MgPd5Hg2 (2 2 1) (Cmmm), slab: large by DFT-r2SCAN => adsorption energy of CH calculated with the r²SCAN functional 1.93 eV